PBEsol gives the neutral N self-interstitial in Hf5ZrN6 [P2/m] (supercell size: 24 atoms) a displacement d_max of the most displaced host atom of 0.280 angstrom.
PBE predicts that a neutral O vacancy (site 2 of 6) in Hf3ZrO8 [Amm2] (24-atom cell) has a displacement d_max of the most displaced host atom of 0.090 angstrom.
PBE predicts that the neutral O self-interstitial in bismuth oxyselenide (Bi2O2Se) [I4/mmm] (supercell size: 25 atoms) has a displacement d_max of the most displaced host atom of 0.637 angstrom.
r2SCAN gives a neutral P antisite on the S site in lithium thiophosphate (Li3PS4) [I-42m] (supercell size: 32 atoms) a displacement d_max of the most displaced host atom of 0.147 angstrom.